MACE-MPA-0 (machine-learned potential) gives YAlO3 (11-20) (R-3c) (10.6 Å thick) a surface energy of 1.2 J/m2.
DFT (PBEsol) gives GeSc2SeTe3 (010) (Imm2) (8.6 Å thick) (remark: doubtful: it includes the strain energy of another functional's geometry) a surface energy of 0.4 J/m2.
AM05 predicts that CrNbO4 (100) (I-4m2) (5.8 Å thick) (remark: doubtful: it includes the strain energy of another functional's geometry) has a surface energy of 1.1 J/m2.
SevenNet-l3i5 (machine-learned potential) gives chalcopyrite CdGeAs2 (110) (4.2 Å thick) a surface energy of 0.4 J/m2.
PET-OMAD-S (machine-learned potential) predicts that GeSi2N4 (010) (P21/m) (7.5 Å thick) has a surface energy of 2.5 J/m2.
DFT-LDA predicts that the (010) surface of Ni2GeSi (P21/m) (8.4 Å film) (remark: doubtful: it includes the strain energy of another functional's geometry) has a surface energy of 2.2 J/m2.
Experiment gives Co (Fm-3m) a mean surface energy of 1.95 J/m² (solid-vapour, near melting point). PET-OMat-S (machine-learned potential) gives beta-Co (110) (4.9 Å thick) a surface energy of 2.5 J/m2.
In experiments on ZrO2 (monoclinic, P21/c), the mean surface energy is 3.4 J/m² (surface enthalpy, anhydrous surface, averaged over facets, calorimetry on nanoparticles). PET-OMat-S (machine-learned potential) predicts that m-ZrO2 (001) (10.3 Å thick) (remark: doubtful) has a surface energy of 1.2 J/m2.